Relaxed structures from a DFT study of an O vacancy near the interface of amorphous La2O3 on amorphous HfO2

They can include metastable forms and reference structures, such as a clean host or a free molecule. Learned potentials proposed many of the starting structures, and made any amorphous part.

A periodic cell (Hf80La72O267, charge +2), relaxed in HSE06:
419
Lattice="11 11 0 -11 11 0 0 0 24.8596" pbc="T T T"
Hf 4.844 7.8 0.189
La -9 9.164 0.158
Hf -1.365 7.144 0.296
La 1.32 15.612 0.342
O 4.439 17.144 0.294
O 3.733 5.985 0.382
O -2.754 13.241 0.364
O 8.28 13.15 0.357
Hf -1.181 18.059 0.429
La 1.246 4.815 0.528
O 0.531 7.554 0.845
O -10.344 10.79 0.832
La -3.394 10.497 0.895
La 7.586 10.515 0.859
O 0.607 10.937 0.896
La -6.574 12.866 1.108
La 4.404 12.896 1.105
O 0.615 18.353 1.074
O 3.341 8.797 1.283
O -2.354 19.394 1.282
La -3.349 4.333 1.431
O 0.33 2.94 1.534
O -2.192 8.501 1.466
O 0.325 14.042 1.52
O -1.421 5.613 1.639
O -5.091 8.545 1.578
La -3.509 15.172 1.699
O -1.689 16.612 1.722
O 5.668 7.785 1.979
O -8.079 8.56 2.089
O 6.01 11.467 2.249
O -4.917 11.524 2.28
O 3.733 14.734 2.345
O -6.633 14.601 2.552
La 4.08 16.917 2.84
O 1.544 5.62 2.989
O -4.586 5.665 3.023
La 4.175 5.839 3.022
La -10.183 11.747 2.954
La 0.792 11.73 3.014
O -7.705 11.777 3.042
La 0.718 7.8 3.236
La -6.406 9.738 3.238
La 4.586 9.655 3.172
O 3.282 11.764 3.218
O -4.5 16.508 3.34
La -3.302 7.647 3.426
La -3.268 18.55 3.399
O -2.821 3.421 3.506
O -1.434 11.068 3.533
O 9.556 11.171 3.451
La -0.381 4.115 3.632
La 0.981 18.916 3.565
O -2.747 14.301 3.653
La -0.348 15.226 3.718
O 1.665 16.758 3.831
La 7.588 12.181 3.981
La -3.402 12.101 4.089
O 1.229 9.811 4.311
O -1.196 7.682 4.4
O -1.202 18.81 4.428
O 1.091 2.524 4.525
O -4.39 9.319 4.524
O 6.594 9.291 4.453
O -9.834 10.042 4.521
O 1.006 13.533 4.54
La 3.496 13.727 4.541
La -7.408 13.614 4.584
O 3.903 7.957 4.803
O -7.172 8.186 5.015
O 4.344 15.911 5.01
La -4.374 4.468 5.247
O 4.222 4.819 5.192
O 5.814 13.238 5.229
O -5.153 13.157 5.361
La -4.338 15.406 5.448
La -1.079 9.958 5.669
La 9.915 10.054 5.678
O -0.846 4.307 5.844
O -3.652 6.61 5.807
O -0.914 15.341 5.889
O -3.63 17.598 5.914
La 2.706 10.437 6.123
O 8.428 11.808 6.145
O -2.531 11.712 6.242
La -8.322 10.368 6.304
La 2.653 17.3 6.356
O 0.764 18.637 6.444
La 2.715 6.385 6.507
O 0.702 7.496 6.52
La 5.736 8.205 6.469
La -1.362 6.45 6.629
La -5.318 8.174 6.561
La -1.339 17.545 6.619
O 2.882 12.884 6.722
O -8.102 12.848 6.786
La 0.601 2.59 6.896
La 0.552 13.579 6.911
O 5.091 10.417 7.046
O 0.655 10.785 7.032
O -5.901 10.385 7.15
O -10.409 10.808 7.204
La 6.576 12.199 7.389
La -4.405 12.146 7.472
O -1.813 19.779 7.647
O 1.761 4.486 7.686
O -1.789 8.739 7.658
O 3.089 8.658 7.686
O 1.719 15.479 7.655
O -7.888 8.608 7.904
O 4.349 16.767 7.914
O 4.396 5.776 7.993
O -4.451 14.48 7.975
O 6.475 14.477 7.956
La -7.046 14.449 8.304
La 3.93 14.444 8.306
La 0.687 8.819 8.489
La 0.659 19.788 8.545
O -1.361 5.868 8.905
O -1.352 16.951 8.909
O -5.04 8.11 9.088
O 5.937 8.145 9.054
O 0.488 2.358 9.315
La 4.374 9.935 9.297
O 0.502 13.276 9.29
La -6.61 9.931 9.41
O -3.54 11.207 9.548
O 7.447 11.22 9.486
La -3.295 4.775 9.563
O -6.489 12.328 9.576
O 4.486 12.311 9.558
La -3.24 15.799 9.587
La -2.897 8.942 9.658
La 8.076 8.95 9.656
La 0.612 4.891 9.882
La 0.564 15.863 9.915
La 4.031 6.6 10.04
O 1.756 7.067 9.951
O -8.889 10.289 9.998
O 2.138 10.265 9.952
La 3.952 17.63 9.953
O 1.68 18.04 10.019
La -1.292 11.997 10.235
La 9.706 11.984 10.181
O -0.703 9.632 10.337
O 2.894 3.973 10.389
O 2.851 14.951 10.377
O -0.74 20.61 10.362
O -1.951 3.298 10.552
O -1.788 14.406 10.568
La -8.872 12.406 10.682
La 2.144 12.38 10.696
O -5.109 15.098 11.115
O 5.869 15.081 11.11
La -4.897 12.781 11.321
La 6.13 12.775 11.294
O -7.08 8.573 11.546
O 3.944 8.562 11.56
O -3.154 5.917 11.745
La 1.342 8.828 11.727
O -3.15 16.923 11.774
La 1.312 19.836 11.76
O -2.668 12.214 12.146
O 8.341 12.154 12.13
O 0.082 1.339 12.195
O 0.08 12.362 12.211
O -0.214 7.139 12.342
O -3.322 9.55 12.316
O 7.646 9.513 12.334
O 4.401 16.895 12.314
O 0.92 4.667 12.387
O 4.401 5.884 12.355
O -7.175 12.644 12.365
O 3.843 12.661 12.357
O 0.905 15.671 12.415
O -0.228 18.143 12.393
La 3.115 3.907 12.77
Hf -4.657 5.14 12.803
La 3.121 14.926 12.751
Hf -4.656 16.14 12.819
La -1.423 3.225 12.852
La -1.393 14.259 12.902
La -2.345 7.667 13.082
La -2.343 18.661 13.13
O -8.984 10.703 13.224
O 2.018 10.723 13.182
Hf -6.773 7.7 13.309
Hf 4.231 7.702 13.338
O 7.178 14.305 13.335
O -3.819 14.324 13.362
O 2.224 7.475 13.55
Hf -2.968 10.987 13.627
Hf 8.02 10.957 13.622
O -4.995 11.775 13.592
O 6.013 11.765 13.591
O 2.226 18.482 13.558
O -4.78 7.192 13.656
O 6.225 7.177 13.686
Hf 0.719 6.172 13.78
Hf 0.726 17.177 13.817
Hf -7.156 11.376 13.998
Hf 3.847 11.377 13.975
Hf 0.384 0.574 14.105
O -1.143 9.894 14.12
O 9.84 9.884 14.137
Hf 0.392 11.583 14.117
O -6.61 9.442 14.411
O 4.395 9.447 14.421
O -1.434 1.52 14.535
O -5.79 15.394 14.491
O 5.198 15.368 14.463
O 1.329 2.265 14.593
O -1.433 12.524 14.55
O 1.323 13.283 14.605
O -0.434 4.564 14.684
O -0.43 15.595 14.738
O -3.121 5.842 14.826
O 2.372 5.02 14.861
Hf 6.272 13.453 14.945
O 2.37 16.033 14.861
O -3.097 16.877 14.932
O -0.708 7.246 15.005
Hf -4.736 13.47 14.958
O -6.822 13 15.07
O 4.187 12.978 15.067
O -0.691 18.26 15.062
O -3.361 8.967 15.427
O -6.557 7.056 15.46
O 4.443 7.065 15.483
O 7.641 8.949 15.486
Hf -4.458 7.127 15.726
O 7.482 11.745 15.675
O -3.539 11.784 15.659
Hf 6.526 7.137 15.759
Hf 1.095 3.699 15.928
O -8.295 10.878 15.91
O 2.702 10.886 15.875
Hf 1.119 14.707 15.95
O -2.947 3.299 16.046
Hf -1.288 8.946 16.04
Hf 4.086 4.892 16.111
Hf -1.618 5.455 16.115
O -2.976 14.305 16.085
Hf 4.108 15.915 16.094
Hf -1.28 19.949 16.086
O -0.03 11.031 16.178
O 10.962 11.012 16.194
Hf -1.575 16.505 16.209
Hf -7.065 9.105 16.399
Hf 3.936 9.14 16.414
O -5.902 11.024 16.479
O 5.118 11.018 16.505
Hf 9.269 12.448 16.65
Hf -1.766 12.502 16.686
O 0.387 5.649 16.847
O 2.911 14.458 16.846
O 2.865 3.437 16.856
O 5.451 14.019 16.855
O -5.6 14.083 16.858
O 0.43 16.681 16.894
O -2.307 7.205 17.037
Hf -4.194 10.258 17.01
Hf 6.818 10.254 17.069
O -0.357 13.978 17.146
O -0.318 2.892 17.15
O -5.076 5.581 17.187
O 2.217 8.414 17.192
O -5.263 8.451 17.195
O 5.728 8.462 17.236
Hf -7.245 12.549 17.164
Hf 3.756 12.547 17.15
O -2.237 18.251 17.158
O 2.221 19.387 17.186
O -5.076 16.626 17.287
O -2.198 10.464 17.383
Hf 1.417 10.388 17.523
O 8.817 10.427 17.477
O 3.325 6.056 17.619
Hf -9.545 10.367 17.555
O 3.346 17.056 17.64
O -0.172 8.952 17.729
Hf 7.107 14.658 17.844
O -0.142 19.962 17.767
Hf -3.937 14.693 17.859
O -2.256 4.894 18.008
O -9.146 12.385 18.049
O 1.812 12.439 17.986
O -2.302 15.931 18.08
Hf 1.382 6.639 18.245
O 3.456 10.407 18.244
O -3.199 12.836 18.213
O 7.912 12.825 18.209
O -7.51 10.317 18.276
Hf 1.445 17.624 18.299
O 1.404 4.538 19.008
Hf -6.154 6.255 18.952
Hf 4.785 6.272 18.958
O -4.746 10.298 18.971
O 6.232 10.308 19.039
O -0.986 12.166 19.005
O 1.423 15.518 19.012
O -0.871 1.064 19.147
Hf -2.134 6.546 19.127
O -6.375 12.705 19.121
O 4.612 12.74 19.133
Hf 0.548 13.663 19.149
Hf 0.581 2.659 19.162
O -2.568 8.539 19.194
Hf 9.875 10.033 19.311
Hf -1.255 10.102 19.253
Hf -2.091 17.543 19.262
O 8.466 8.504 19.411
O 0.778 10.484 19.498
O -4.154 6.52 19.62
O -0.18 6.936 19.615
O -10.047 10.328 19.58
O -0.133 17.936 19.653
O 4.403 4.564 19.793
O 7.041 14.459 19.849
O 4.452 15.581 19.843
Hf -6.494 10.821 19.923
Hf 4.443 10.874 19.943
O -4.008 14.486 19.865
O 2.65 6.695 19.961
O -4.148 17.5 20.023
O -6.222 7.922 20.102
O 4.793 7.967 20.087
O 2.685 17.656 20.115
Hf -4.331 8.609 20.154
O -1.028 3.33 20.331
Hf 6.663 8.71 20.295
Hf 8.464 12.893 20.347
Hf -2.599 12.956 20.334
O -1.069 14.349 20.358
O 1.728 2.667 20.839
Hf 2.446 4.712 20.79
O 8.517 10.746 20.786
O -2.493 10.878 20.785
O 1.699 13.6 20.829
Hf -5.793 13.872 20.806
Hf 5.275 13.866 20.789
Hf 2.439 15.677 20.812
O 2.965 9.775 20.906
O -0.755 9.145 21.159
O -7.759 9.676 21.199
O -0.542 20.08 21.236
O -1.936 5.85 21.264
O -5.193 9.994 21.401
Hf 1.07 10.047 21.37
O -1.879 17.001 21.361
Hf -9.678 9.979 21.474
O 5.61 9.988 21.484
O 0.652 16.187 21.53
O 0.746 5.303 21.608
Hf 3.369 7.841 21.609
O -6.865 12.091 21.64
O 6.737 12.702 21.585
O -4.3 12.769 21.647
O 4.086 12.089 21.668
O -3.4 7.944 21.794
Hf -0.291 7.055 21.893
Hf -7.367 7.628 21.872
O 3.723 14.52 22.014
Hf -0.07 18.005 21.97
O 7.414 8.127 22.094
O -7.325 14.534 22.09
O 1.42 8.188 22.239
O -4.998 15.313 22.205
Hf -0.842 4.058 22.304
O 3.463 5.996 22.329
Hf -0.921 15.115 22.33
O 6.128 15.22 22.313
Hf -3.806 16.942 22.272
O -1.888 2.213 22.411
Hf 8.835 9.509 22.433
Hf -3.63 5.927 22.487
Hf -2.476 9.634 22.512
O -1.957 13.336 22.48
O 1.6 19.163 22.474
O 2.995 16.838 22.607
O -5.601 6.665 22.692
O 1.051 11.421 22.732
O -9.951 11.471 22.655
Hf 2.471 13.017 22.789
Hf -8.552 13.053 22.857
Hf -6.02 10.717 23.104
Hf 4.9 10.668 23.241
O 0.637 3.134 23.401
O -2.591 4.39 23.415
O -1.251 8.217 23.375
O 3.803 8.758 23.39
O 0.644 14.142 23.377
O -2.728 15.629 23.387
O -1.18 19.035 23.43
Hf 7.271 13.547 23.463
Hf -3.784 13.637 23.515
Hf 4.532 15.749 23.618
Hf 4.468 4.766 23.73
O -0.434 5.825 23.653
O -6.867 8.804 23.662
O -0.306 16.721 23.749
O 5.919 6.452 23.77
O -4.303 9.438 23.835
O 8.907 10.749 23.858
O -1.958 10.808 23.936
O -7.662 11.539 24.091
O 6.043 12.016 24.141
O 3.298 11.582 24.153
O -4.951 12.002 24.174
O -3.545 6.638 24.422
O 3.112 14.345 24.362
O 3.046 3.349 24.463
O 5.974 9.437 24.502
La -0.535 1.442 24.575
Hf -5.302 7.733 24.649
La -0.581 12.523 24.593
La 1.7 9.357 24.686
O -5.141 14.65 24.765
O 5.88 14.625 24.784

A periodic cell (Hf80La72O267, charge +1, net moment 1 μB), relaxed in HSE06:
419
Lattice="11 11 0 -11 11 0 0 0 24.8596" pbc="T T T"
La -9.061 9.113 0.13
Hf 4.753 7.807 0.247
Hf -1.391 7.129 0.285
La 1.273 15.674 0.307
O 4.428 17.134 0.3
O 3.656 5.96 0.417
O -2.777 13.129 0.388
O 8.28 13.147 0.361
Hf -1.277 18.088 0.381
La 1.264 4.803 0.524
O 0.508 7.551 0.814
O -10.368 10.767 0.838
La -3.408 10.508 0.875
La 7.566 10.544 0.852
O 0.593 10.956 0.909
O 0.603 18.286 0.999
La -6.603 12.853 1.117
La 4.392 12.903 1.107
O 3.251 8.789 1.335
O -2.351 19.449 1.306
La -3.367 4.326 1.449
O 0.328 2.928 1.536
O -2.184 8.499 1.467
O 0.269 14.1 1.499
O -5.099 8.527 1.583
La -3.387 15.165 1.625
O -1.451 5.619 1.652
O -1.664 16.692 1.796
O 5.598 7.771 2.028
O -8.117 8.552 2.072
O -4.944 11.513 2.278
O 5.999 11.496 2.26
O 3.749 14.726 2.369
O -6.913 14.581 2.538
La 4.068 16.913 2.852
O -4.6 5.668 3.035
O 1.498 5.657 3.026
La 4.14 5.794 3.007
La -10.191 11.731 2.958
La 0.785 11.724 3.033
O -7.718 11.733 3.117
La 0.674 7.818 3.188
La -6.423 9.714 3.234
La 4.58 9.664 3.19
O 3.265 11.756 3.228
O -4.527 16.423 3.259
La -3.303 7.641 3.426
La -3.293 18.511 3.375
O -2.83 3.421 3.521
O 9.557 11.186 3.474
La 0.901 18.902 3.475
La -0.386 4.111 3.635
O -1.432 11.049 3.551
O -2.716 14.282 3.628
La -0.346 15.232 3.721
O 1.652 16.788 3.84
La 7.578 12.181 3.995
La -3.404 12.09 4.069
O 1.211 9.804 4.326
O -1.204 7.686 4.425
O 6.61 9.299 4.439
O -1.24 18.814 4.434
O 1.064 2.502 4.549
O -4.391 9.311 4.525
O -9.876 9.992 4.509
O 1.007 13.538 4.538
La -7.445 13.601 4.609
La 3.501 13.714 4.552
O 3.909 8.043 4.883
O -7.155 8.172 5.023
O 4.325 15.903 5.03
O 4.225 4.817 5.184
O 5.806 13.225 5.24
La -4.391 4.466 5.279
O -5.157 13.154 5.335
La -4.333 15.391 5.395
La -1.09 9.946 5.676
La 9.89 10.042 5.67
O -0.844 4.313 5.848
O -3.654 6.607 5.829
O -3.654 17.591 5.842
O -0.934 15.336 5.897
La 2.707 10.422 6.127
O -2.555 11.695 6.233
O 8.415 11.814 6.167
La -8.352 10.374 6.276
La 2.625 17.324 6.342
La 2.723 6.415 6.508
La 5.766 8.242 6.46
O 0.716 18.622 6.479
O 0.698 7.49 6.585
La -5.319 8.177 6.562
La -1.37 17.542 6.612
La -1.364 6.445 6.653
O 2.87 12.888 6.731
O -8.132 12.855 6.826
La 0.571 2.607 6.919
La 0.55 13.582 6.911
O 5.097 10.444 7.05
O 0.643 10.793 7.037
O -5.92 10.39 7.142
O -10.433 10.808 7.201
La 6.573 12.222 7.409
La -4.423 12.149 7.455
O 1.706 15.488 7.648
O -1.88 19.768 7.641
O 1.769 4.5 7.693
O -1.796 8.725 7.692
O 3.088 8.689 7.718
O -7.944 8.653 7.886
O 6.442 14.537 7.874
O 4.325 16.812 7.916
O 4.391 5.788 7.991
O -4.454 14.481 7.961
La -7.036 14.461 8.304
La 3.913 14.473 8.287
La 0.687 8.859 8.503
La 0.637 19.79 8.546
O -1.365 5.757 8.915
O -1.377 16.976 8.915
O -5.059 8.133 9.106
O 5.913 8.145 9.064
La 4.397 9.993 9.307
O 0.51 13.296 9.293
O 0.382 2.41 9.355
La -6.658 9.944 9.395
La -3.364 4.78 9.543
O -3.536 11.245 9.546
O 7.405 11.159 9.511
O 4.521 12.366 9.542
O -6.487 12.327 9.568
La -3.239 15.782 9.578
La 8.061 8.891 9.673
La -2.924 8.991 9.674
La 0.676 4.957 9.863
La 0.559 15.88 9.917
La 4.073 6.666 10.017
O 1.779 7.1 9.953
O -8.93 10.315 10.008
O 2.152 10.307 9.963
La 3.944 17.631 9.973
O 1.676 18.056 10.024
La 9.664 11.936 10.18
La -1.279 12.018 10.239
O -0.706 9.657 10.347
O 2.88 3.922 10.381
O 2.848 14.998 10.366
O -0.77 20.579 10.377
O -2.365 3.079 10.542
O -1.765 14.428 10.577
La -8.914 12.443 10.673
La 2.159 12.414 10.7
O -5.12 15.087 11.097
O 5.817 15.132 11.122
La -4.907 12.768 11.313
La 6.225 12.822 11.289
O -7.093 8.591 11.551
O 3.951 8.598 11.563
La 1.35 8.852 11.731
O -3.179 16.946 11.745
O -3.109 5.867 11.773
La 1.304 19.847 11.768
O -2.665 12.222 12.145
O 0.07 1.363 12.193
O 8.374 12.076 12.189
O 0.089 12.372 12.209
O 4.394 5.899 12.324
O -0.206 7.152 12.322
O -3.322 9.552 12.307
O 4.396 16.921 12.338
O 0.919 4.673 12.365
O 7.608 9.465 12.378
O -7.199 12.642 12.356
O 3.854 12.677 12.355
O 0.919 15.674 12.416
O -0.222 18.134 12.396
La 3.145 14.938 12.741
La -1.462 3.2 12.83
La 3.114 3.91 12.764
Hf -4.654 5.152 12.815
Hf -4.673 16.139 12.791
La -1.382 14.264 12.912
La -2.336 7.663 13.075
La -2.334 18.638 13.145
O -9.005 10.7 13.241
O 2.024 10.73 13.187
Hf -6.77 7.723 13.318
Hf 4.227 7.712 13.331
O 7.173 14.294 13.326
O -3.812 14.342 13.354
O 2.222 7.483 13.536
Hf -2.965 10.99 13.622
O -4.996 11.786 13.58
O 6.016 11.77 13.602
O 2.231 18.499 13.569
O -4.77 7.202 13.65
O 6.216 7.16 13.682
Hf 7.992 10.9 13.663
Hf 0.716 6.174 13.764
Hf 0.746 17.179 13.819
Hf -7.177 11.387 13.996
Hf 3.861 11.391 13.961
Hf 0.366 0.593 14.109
O -1.14 9.897 14.112
O 9.84 9.895 14.148
Hf 0.4 11.588 14.12
O -6.601 9.464 14.417
O 4.406 9.458 14.412
O -1.426 12.526 14.547
O -5.805 15.395 14.465
O 5.212 15.367 14.468
O -1.408 1.574 14.572
O 1.368 2.261 14.578
O 1.327 13.288 14.603
O -0.441 4.556 14.657
O -0.421 15.608 14.739
O 2.364 5.033 14.84
O -3.123 5.838 14.824
Hf -4.731 13.476 14.949
O 2.387 16.034 14.857
O -3.072 16.911 14.948
O -0.709 7.245 14.986
Hf 6.28 13.445 14.956
O -6.813 13.001 15.07
O 4.199 12.976 15.075
O -0.663 18.277 15.069
O -3.352 8.968 15.424
O -6.542 7.074 15.464
O 4.424 7.079 15.463
O 7.653 8.947 15.496
O -3.533 11.782 15.644
Hf -4.445 7.131 15.73
Hf 6.505 7.137 15.744
O 7.498 11.746 15.694
Hf 1.102 3.7 15.9
O -8.277 10.884 15.921
O 2.718 10.894 15.882
Hf 1.131 14.712 15.95
Hf -1.281 8.941 16.031
O -2.95 3.315 16.059
Hf 4.086 4.909 16.102
Hf -1.618 5.427 16.112
O -2.98 14.297 16.073
Hf 4.118 15.913 16.096
Hf -1.252 19.966 16.104
O -0.015 11.026 16.169
O 10.976 11.014 16.197
Hf -1.543 16.541 16.214
Hf -7.045 9.125 16.41
Hf 3.934 9.15 16.404
O -5.887 11.039 16.494
O 5.132 11.02 16.522
Hf -1.764 12.51 16.684
Hf 9.282 12.46 16.692
O 2.869 3.455 16.84
O 0.387 5.653 16.831
O 2.919 14.453 16.845
O 5.45 14.021 16.86
O -5.593 14.087 16.85
O 0.462 16.685 16.887
O -2.307 7.19 17.023
Hf -4.18 10.268 17.013
O -0.312 2.931 17.137
Hf 6.827 10.245 17.082
O -0.345 13.976 17.139
O -5.075 5.582 17.186
O 2.216 8.42 17.177
O -5.245 8.463 17.205
O 5.719 8.458 17.222
Hf 3.766 12.54 17.16
Hf -7.221 12.572 17.172
O -5.085 16.618 17.21
O -2.166 18.282 17.194
O 2.257 19.407 17.223
O -2.186 10.471 17.371
Hf 1.422 10.384 17.524
O 8.824 10.414 17.482
O 3.333 6.07 17.612
Hf -9.52 10.394 17.564
O 3.349 17.052 17.632
O -0.171 8.95 17.723
Hf -3.929 14.708 17.848
O -0.102 19.983 17.783
Hf 7.096 14.672 17.855
O -2.25 4.889 18.017
O -9.13 12.418 18.034
O 1.824 12.433 17.989
O -2.285 15.938 18.057
Hf 1.39 6.631 18.241
O -3.201 12.845 18.201
O 7.886 12.827 18.215
O -7.491 10.368 18.297
O 3.464 10.394 18.256
Hf 1.453 17.628 18.31
Hf 4.83 6.321 18.937
O -0.866 1.1 19.036
O 1.424 4.555 19.002
Hf -6.164 6.251 18.958
O -4.735 10.326 18.971
O -0.982 12.162 18.987
O 1.433 15.51 19.006
Hf -2.139 6.549 19.12
O 6.255 10.27 19.058
O 4.631 12.715 19.141
O -6.357 12.762 19.145
Hf 0.556 13.658 19.142
Hf 0.605 2.68 19.152
O -2.575 8.543 19.17
Hf -1.253 10.099 19.246
Hf 9.904 10.064 19.311
Hf -2.107 17.553 19.253
O 8.524 8.538 19.484
O 0.781 10.479 19.496
O -4.161 6.523 19.601
O -0.188 6.934 19.607
O -10.024 10.401 19.591
O -4.166 17.629 19.677
O -0.119 17.922 19.667
O 4.45 4.63 19.822
O 4.459 15.563 19.835
Hf -6.467 10.877 19.938
O -3.983 14.513 19.859
O 7.047 14.474 19.858
O 2.626 6.716 19.975
Hf 4.458 10.845 19.961
O -6.221 7.922 20.106
O 4.774 7.979 20.119
Hf -4.338 8.619 20.135
O 2.713 17.637 20.099
O -1 3.32 20.337
Hf 6.677 8.664 20.299
Hf 8.478 12.912 20.343
Hf -2.592 12.954 20.328
O -1.058 14.342 20.342
O 1.756 2.686 20.832
Hf 2.466 4.734 20.795
O 8.605 10.818 20.799
O -2.493 10.873 20.768
O 1.705 13.591 20.826
Hf -5.739 13.942 20.831
Hf 5.282 13.853 20.792
Hf 2.447 15.663 20.809
O 2.966 9.777 20.93
O -0.76 9.142 21.153
O -7.724 9.704 21.218
O -0.505 20.091 21.201
O -1.943 5.844 21.259
O -5.172 10.009 21.402
Hf 1.066 10.047 21.371
O -1.921 16.982 21.399
Hf -9.654 9.987 21.468
O 5.628 9.961 21.514
O 0.661 16.177 21.517
O 0.745 5.299 21.595
Hf 3.36 7.829 21.63
O 6.754 12.703 21.579
O -4.292 12.766 21.626
O -6.853 12.118 21.659
O 4.097 12.078 21.673
O -3.418 7.938 21.773
Hf -0.293 7.049 21.88
Hf -7.359 7.623 21.869
Hf -0.065 18.001 21.945
O 3.728 14.507 22.016
O 7.463 8.106 22.117
O -7.288 14.563 22.092
O 1.404 8.193 22.247
Hf -0.835 4.063 22.316
Hf -0.907 15.084 22.316
O 6.127 15.214 22.319
O -1.884 2.231 22.418
O 3.429 5.993 22.366
Hf 8.877 9.522 22.416
O -1.956 13.289 22.443
O -4.879 15.301 22.354
O 1.627 19.144 22.421
Hf -3.634 5.924 22.487
Hf -2.494 9.627 22.497
O 3 16.828 22.598
O -5.603 6.657 22.698
O 1.048 11.419 22.734
O -9.946 11.475 22.652
Hf -3.615 17.006 22.727
Hf 2.471 13.015 22.795
Hf -8.531 13.058 22.844
Hf -6.047 10.699 23.101
Hf 4.888 10.655 23.255
O 0.643 3.134 23.401
O -2.595 4.397 23.425
O -1.29 8.183 23.352
O 3.764 8.762 23.418
O 0.64 14.138 23.364
O -1.015 19.171 23.442
Hf 7.276 13.545 23.464
Hf -3.792 13.607 23.509
O -2.611 15.446 23.571
Hf 4.525 15.74 23.625
O -0.428 5.813 23.65
O -6.883 8.787 23.667
O -0.323 16.744 23.696
Hf 4.477 4.756 23.756
O -4.315 9.424 23.833
O 8.867 10.773 23.834
O 5.804 6.465 23.874
O -1.935 10.771 23.929
O -7.676 11.537 24.094
O 6.039 12.012 24.132
O 3.287 11.589 24.159
O -4.973 11.981 24.161
O 3.048 3.329 24.449
O -3.557 6.634 24.426
O 3.095 14.358 24.366
La -0.529 1.435 24.57
O 5.893 9.449 24.589
La -0.595 12.528 24.593
Hf -5.315 7.723 24.654
La 1.658 9.369 24.682
O -5.152 14.621 24.843
O 5.873 14.616 24.789
